Calculated properties

MnPuO4(OH)2 [Cm]
functional: r2SCAN meta-GGA
site-projected magnetic moment of Mn: 2.43 μB
site-projected magnetic moment of Pu: 2.04 μB

Fe2Pd3Pt2 [C2/m]
functional: r2SCAN meta-GGA
site-projected magnetic moment of Fe: 3.47 μB
site-projected magnetic moment of Pt: 0.44 μB